Pt2NiPdGe2Si2 (Pm), 1 + 1 superlattice | DFT (PBEsol) | avg. distance from Ni to its 10 NNs: 2.623 Å | avg. distance from Pd to its 10 NNs: 2.633 Å
Co2NiPdGeSi3 (Pm), 1 + 1 superlattice | DFT (PBEsol) | avg. distance from Ni to its 10 NNs: 2.561 Å | avg. distance from Pd to its 10 NNs: 2.586 Å
PdNiGeSi (Pm) | DFT (PBEsol) | avg. distance from Ni to its 10 NNs: 2.598 Å
monoclinic CoNiGeSi (P21/m, monoclinic), 1 + 1 superlattice | DFT (PBE) | avg. distance from Ni to its 10 NNs: 2.570 Å | avg. distance from Co to its 10 NNs: 2.510 Å